otherwise clean GaP(110), reaction CH3* + H* → CH4(g) (recombinative desorption) at two bonded surface atoms (Ga-CH3 and P-H), 1.25 nm² cell by transition-state theory on r2SCAN+rVV10 (remark: this method missed its lab check on barriers; a higher saddle may lie on the way) => log₁₀(k/s⁻¹) for barrier crossing at 400 °C -0.3, log₁₀(k/s⁻¹) for barrier crossing at 550 °C 2.1, log₁₀(k/s⁻¹) for barrier crossing at 700 °C 3.7
the gas-phase protolysis SiCl(CH3)2(OCH3) + CH3OH → SiCl(CH3)(OCH3)2 + CH4 by transition-state theory with Eckart tunneling on ωB97M-V//ωB97X-D3(BJ) (remark: this method missed its lab check on rates) => log10 of the per-collision reaction probability at 100 °C in the high-pressure limit -27.5, log10 of the per-collision reaction probability at 200 °C in the high-pressure limit -23.1, log10 of the per-collision reaction probability at 300 °C in the high-pressure limit -20.1, log10 of the per-collision reaction probability at 400 °C in the high-pressure limit -18.0
HfZrO4 (HZO) in Pc, no. 7, Cr_Hf, polar orthorhombic phase, Hf and Zr in alternate (001) planes, charge -1, spin 3/2, about C1 symmetry, nucleus: Cr with 6 O at 1.94 to 2.21 Å, part of the defect and with the most spin by HSE06 hybrid DFT (remark: transition-metal guests' couplings missed their lab check; the orbital term is left out, and may be large) => smallest-magnitude principal HFCC Aii(⁵³Cr) 28.4 MHz, intermediate-magnitude principal value of the ⁵³Cr hyperfine tensor 31.0 MHz, largest-magnitude principal value of the ⁵³Cr hyperfine tensor 34.5 MHz, core spin-polarisation contribution to the ⁵³Cr Fermi contact term 55.8 MHz
reaction Al(C2H5)3* → Al(C2H5)2* + C2H5* on Al/Ni-terminated NiAl(110) precovered with 0.6 iPr-amd per nm², 1.64 nm² cell, iPr-amd: N,N'-diisopropylacetamidinate by optB88-vdW//rev-vdW-DF2 (remark: the same calculation in rev-vdW-DF2 missed its lab check on clean surfaces' barriers; the clean surface's cell may differ in width) => transition-state destabilization relative to the clean surface, both energies referenced to the gas (positive = less stable) -0.09 eV
the aqueous cleavage of the Si-Si bond of SiF3-SiH2F (a cluster model of silicon) by OH⁻, 3 further explicit waters, etchant at 1 mol/L, associative path by B3LYP-D4/C-PCM (remark: this method missed its lab check) => Gibbs free energy increase at 25 °C between the two points that define the ωB97M-V barrier 87.5 kJ/mol
a-InGaO (In:Ga = 1:2), O atom (neighbours Ga at 1.96 Å (which has 5 O), Ga at 2.02 Å (5 O), In at 2.14 Å (5 O), Ga at 2.24 Å (6 O)), undefected host, quenched structure no. 1, broadening width 1 eV, energies corrected to reproduce the experimental peak in ZnO by r2SCAN with a full core hole (remark: such values missed their lab check; a learned potential made the glass) => O K-edge absorption onset at a cross section of 0.25 Mb 532.43 eV, centre of gravity of the oxygen K-edge X-ray absorption spectrum over 528–548 eV 538.50 eV, O K-edge NEXAFS peak position (1st of 3) 534.1 eV, O K-edge absorption peak energy (2nd of 3 peaks) 539.0 eV, O K-edge absorption peak energy (3rd of 3 peaks) 544.0 eV
WO3 (tungsten trioxide) in P2_1/c, no. 14, Fe_i by HSE06 hybrid DFT => nearest-neighbour Fe–O distance, charge state +6 1.85 Å, nearest-neighbour Fe–O distance, charge state +4 1.76 Å, nearest-neighbour Fe–O distance, charge state +3 2.02 Å, nearest-neighbour Fe–O distance, charge state +2 2.04 Å, nearest-neighbour Fe–O distance, charge state +1 2.09 Å
[WO2(H2PO4)2(OH)(H2O)]⁻ anion in water, octahedral, singlet, ligand bound by 2 phosphoryl O, protonated at phosphoryl O ×4; ligand, in any protonation state: phosphate by ωB97M-V/SMD//B3LYP-D4 with 12 explicit outer waters => sum of IAO charges on the outer-shell water molecules 0.04 e